First-principles data

Calculations on hexagonal ZrIrPb [#189] with LDA yield a calculated band gap of 0.00 eV.
Calculations on tetragonal AlGaS2Te [#78] with LDA yield a calculated band gap of 2.19 eV.
With HSE06, we obtain for tetragonal CuSnSb2 [#122] (ε_biax = +1.5% in the (001) plane) a calculated band gap of 0.00 eV.
With PBEsol, we obtain for trigonal Sr3Pb3N2Bi2 [#164] (P = 1 GPa) a calculated band gap of 0.00 eV.
Calculations on NaLiV2Se3S [C2/m] (+3% biaxial strain in the (001) plane) with evGW0@r2SCAN yield a calculated band gap of 0.79 eV.
Calculations on orthorhombic Cu2CdSnSe3Te [#40] with HSE06 yield a calculated band gap of 0.39 eV.
Calculations on hexagonal ScF3 [#194] with PBEsol yield a calculated band gap of 4.84 eV.
Calculations on triclinic C8H7ClO2Ru [#2] with rVV10 yield a calculated band gap of 2.46 eV.